an estimate of the branch point (r2SCAN) run on O4PbRa2 (I4/mmm) finished: height of the branch point above the valence-band top = 2.28 eV